Calculated properties

According to r²SCAN, Ti4CN3 in Pm-3m has a mean net atomic charge of Ti from Bader analysis of 1.83 e, a mean net atomic charge of C from Bader analysis of -1.92 e and a mean net atomic charge of N from Bader analysis of -1.81 e.